formula; space group; functional; mean energy of a set of vacancies with the RPA's correction [eV]
cubic TiW3; #225; r²SCAN with the RPA's correction; 3.64
NiBe; Pm-3m; r²SCAN with the RPA's correction; 1.06
TiPd3; I4/mmm; r²SCAN with the RPA's correction; 1.87
tetragonal PdAg3; #139; r²SCAN with the RPA's correction; 1.24
orthorhombic TaPt2; #71; r²SCAN with the RPA's correction; 2.31
CsCl-type MgPd; #221; r²SCAN with the RPA's correction; 1.27
MgAu3; I4/mmm; r²SCAN with the RPA's correction; 0.87
tetragonal Au2In; #139; r²SCAN with the RPA's correction; 0.93
tetragonal Pt5SnSi; #123; r²SCAN with the RPA's correction; 1.08
L12 scandium trialuminide; -; r²SCAN with the RPA's correction; 1.17
L12 NbRh3; -; r²SCAN with the RPA's correction; 2.92
orthorhombic nickel monosilicide; #59; r²SCAN with the RPA's correction; 0.86
orthorhombic TaAu2; #71; r²SCAN with the RPA's correction; 1.38
BaPd5; P6/mmm; r²SCAN with the RPA's correction; 1.24
LaCuGe; P-6m2; r²SCAN with the RPA's correction; 2.15
trigonal NiRu2Al3; #164; r²SCAN with the RPA's correction; 2.12